Computed values

| Compound | Case | Functional | Remark | Ground-state QTAIM charge of Pt [e] | Bader atomic charge q(Pt) in the core-hole final state, hole charge counted [e] | CLS_max − CLS_min for Pt 4f7/2 over like atoms (initial state) [eV] |
|---|---|---|---|---|---|---|
| clean (111) surface of platinum | surface Pt atom (bonded to 9 Pt, and to C of the adsorbate; 0.2 Å above the adsorbate-free surface's top heavy atom; one of 6 alike) beside reacted dicobalt hexacarbonyl tert-butylacetylene (split into C12H9Co2O6 (on Pt) and H (on Pt)), surface coverage 0.94 nm⁻² | r2SCAN on r2SCAN+rVV10 geometries | other products may be lower | 0.00 | 0.06 | 0.31 |